Simulation summary

## beta-germanium(II) telluride, at a pressure of 4 GPa
HSEsol results
remark: doubtful: the result may have an error that comes from the set-up or the analysis
theoretical electronic band gap: 0.18 eV
measured: GeTe (R3m) at ambient pressure: optical gap 0.8 eV (crystalline, approximate absorption edge, probably Burstein-shifted above the true gap)

## NbMn2S6 in C2/m
rVV10 results
theoretical electronic band gap: 0.00 eV

## Al8N2P4SbAs in Amm2, No. 38, uniaxially strained by -2.25% along [001], zero transverse strain
HSE results
theoretical electronic band gap: 0.00 eV

## Ge4SPoTe2 in Fmm2, No. 42, +2.4% isotropic strain within the (001) plane
SCAN results
theoretical electronic band gap: 0.19 eV